First-principles data

1. W4Mo3TaB4 [Amm2, orthorhombic]: DFT-PBEsol volume 12.2 Å3/atom
2. Cu2CaAs2 [Cmme, orthorhombic], Ag dopant on a Cu site (5-fold site), 1 of 12 replaced: DFT-r2SCAN substitutional energy 0.64 eV
3. Ge5C3 [I-42m, tetragonal]: PET-OMAD-S+D3(BJ) (machine-learned potential) ΔHf 0.47 eV/atom
4. Ta2Zr [Fd-3m, cubic], neutral antisite Ta on the Zr sublattice, supercell of 24 atoms: DFT-r2SCAN average nearest-neighbor outward relaxation at the defect site -0.048 Å, max. displacement of host atoms 0.056 Å
5. ZnCu2Au [P4/mmm, tetragonal], neutral antisite Cu on the Zn sublattice, 32-atom supercell, referenced to the pure elements: PET-OMAD-S (machine-learned potential) energy of formation 0.37 eV
6. (10-10) Mo2VCsO8 surface [P-3m1, trigonal], slab thickness = 9.8 Å: DFT-HSE06 net spin moment 0.17 μB/atom
7. Sb6SeTe8 [C2/m], sheet, 1 layer: HISS average electron effective mass 0.12 m_e
8. (001) Ni2Fe surface [Cmcm, orthorhombic], slab thickness = 7.0 Å: HISS (remark: doubtful: it includes the strain energy of another functional's geometry) specific surface energy 1.56 J m-2
9. Ca2Pd3AgSb4 [C222], Co substituting for Pd (5-fold site), 1 in 9: DFT-HSE06 electronic density of states near the Fermi level (within about 0.4 eV) 0.325 states/eV per atom
10. AlRh4La2Ge3 [P-4m2, tetragonal], neutral antisite Al on the La sublattice, supercell of 40 atoms: DFT-HSE06 electronic density of states near the Fermi level (within about 0.4 eV) 0.429 states/eV per atom
11. YGeS [P4/nmm, tetragonal]: DFT-HSE06 (remark: doubtful: it includes the strain energy of another functional's geometry) ΔHf -1.49 eV/atom
12. Ni3Cr [P6_3/mmc, hexagonal], neutral antisite Ni on the Cr sublattice, 24-atom simulation cell, Ni-rich chemical potentials: DFT-r2SCAN energy of formation 0.60 eV